First-principles data

## BiAl2As (P-4m2)
SevenNet-l3i5 (machine-learned potential) results
polycrystalline shear modulus in the Voigt-Reuss-Hill approximation: 15.27 GPa
Young's modulus (Voigt–Reuss–Hill average): 41.20 GPa
elastic constant C11: 63.16 GPa
elastic constant C12: 30.06 GPa
elastic constant C13: 38.62 GPa
elastic constant C33: 72.25 GPa

## W2TaN3 (P-6m2)
PET-OMAD-S (machine-learned potential) results
polycrystalline shear modulus in the Voigt-Reuss-Hill approximation: 144.4 GPa
Young's modulus (Voigt–Reuss–Hill average): 380.4 GPa
elastic constant C11: 549.2 GPa
elastic constant C12: 206.8 GPa
elastic constant C13: 253.7 GPa
elastic constant C33: 603.9 GPa

## Na2Hf3Cl8 (R3m)
PET-MAD-S 1.6 (machine-learned potential) results
polycrystalline shear modulus in the Voigt-Reuss-Hill approximation: 17.67 GPa
Young's modulus (Voigt–Reuss–Hill average): 45.47 GPa
elastic constant C11: 79.44 GPa
elastic constant C12: 24.52 GPa
elastic constant C13: 16.87 GPa
elastic constant C33: 52.54 GPa

## Al2GaN2As (P3m1)
PET-OMat-S (machine-learned potential) results
polycrystalline shear modulus in the Voigt-Reuss-Hill approximation: 60.97 GPa
Young's modulus (Voigt–Reuss–Hill average): 155.4 GPa
elastic constant C11: 185.4 GPa
elastic constant C12: 72.79 GPa
elastic constant C13: 65.95 GPa
elastic constant C33: 262.6 GPa

## Na2K2PBr (P4mm)
PET-MAD-S 1.6 (machine-learned potential) results
polycrystalline shear modulus in the Voigt-Reuss-Hill approximation: 8.62 GPa
Young's modulus (Voigt–Reuss–Hill average): 22.02 GPa
elastic constant C11: 39.91 GPa
elastic constant C12: -1.70 GPa
elastic constant C13: 12.55 GPa
elastic constant C33: 21.93 GPa

## Ga4SbAs3 (P-43m)
DFT-PBEsol results
remark: doubtful
polycrystalline shear modulus in the Voigt-Reuss-Hill approximation: 24.86 GPa
Young's modulus (Voigt–Reuss–Hill average): 65.76 GPa
elastic constant C11: 91.97 GPa
elastic constant C12: 46.60 GPa
elastic constant C44: 26.43 GPa
Poisson's ratio νH in the Hill approximation: 0.322

## NiSi (P213), on the lattice of RuSi
PET-OMat-S (machine-learned potential) results
polycrystalline shear modulus in the Voigt-Reuss-Hill approximation: 15.32 GPa
Young's modulus (Voigt–Reuss–Hill average): 41.65 GPa
elastic constant C11: 57.15 GPa
elastic constant C12: 45.23 GPa
elastic constant C44: 28.25 GPa
expt.: NiSi (Pnma): Young's modulus 132 GPa (average in polycrystalline thin film)

## Bi2AlIn (R3m)
PET-MAD-S 1.6 (machine-learned potential) results
polycrystalline shear modulus in the Voigt-Reuss-Hill approximation: 21.25 GPa
Young's modulus (Voigt–Reuss–Hill average): 54.27 GPa
elastic constant C11: 73.54 GPa
elastic constant C12: 26.53 GPa
elastic constant C13: 21.96 GPa
elastic constant C33: 77.11 GPa

## AlIn2P2As (P3m1)
GFN1-xTB (tight binding) results
polycrystalline shear modulus in the Voigt-Reuss-Hill approximation: 21.62 GPa
Young's modulus (Voigt–Reuss–Hill average): 58.15 GPa
elastic constant C11: 96.34 GPa
elastic constant C12: 48.10 GPa
elastic constant C13: 41.73 GPa
elastic constant C33: 107.2 GPa

## NbHfGa6 (C2/m)
PET-MAD-S 1.6 (machine-learned potential) results
polycrystalline shear modulus in the Voigt-Reuss-Hill approximation: 75.86 GPa
Young's modulus (Voigt–Reuss–Hill average): 181.9 GPa

## Ta2VN3 (P-6)
MACE-MPA-0 (machine-learned potential) results
polycrystalline shear modulus in the Voigt-Reuss-Hill approximation: 68.28 GPa
Young's modulus (Voigt–Reuss–Hill average): 187.4 GPa
elastic constant C11: 330.2 GPa
elastic constant C12: 248.1 GPa
elastic constant C13: 150.2 GPa
elastic constant C33: 437.8 GPa

## CoNi2MnB2 (Cm)
PET-OMat-S (machine-learned potential) results
polycrystalline shear modulus in the Voigt-Reuss-Hill approximation: 92.99 GPa
Young's modulus (Voigt–Reuss–Hill average): 244.2 GPa
Poisson's ratio νH in the Hill approximation: 0.313
speed of sound (longitudinal, polycrystalline): 6.619 km/s
polycrystalline shear wave velocity: 3.451 km/s
Debye temperature from elastic constants: 553.4 K